At the RPBE//rev-vdW-DF2 level, SiH3Cl* → SiH2Cl* + H* on Si-terminated C54-TiSi2(111) with preadsorbed C6H6 at 1.7 nm⁻² (slab area 1.82 × 10⁻¹⁴ cm² per cell) (remark: not checked against measurements; a pose with a barely broken bond is lower; an adsorbed state may be short-lived) shows a reaction energy with each species adsorbed separately of -0.53 eV.
According to rev-vdW-DF2, the surface step CH3C(O)2CHC(CH)O* + O* → CH3C(O)2CHC(C)O* + OH* on the (100) face of rhodium (remark: not checked against measurements) has a reaction energy with each species adsorbed separately of -0.07 eV.
At the RPBE//rev-vdW-DF2 level, SiF2I* dissociation to SiFI* + F* over Si-terminated HfSi(210) (lattice constants b < c < a) (remark: not checked against measurements) shows a reaction energy with each species adsorbed separately of -0.12 eV.
At the RPBE//rev-vdW-DF2 level, the reaction AlBrCl* → AlCl* + Br* on Al-terminated D023-ZrAl3(110) (remark: this method puts whole depositions too far uphill) shows a reaction energy with each species adsorbed separately of -0.02 eV.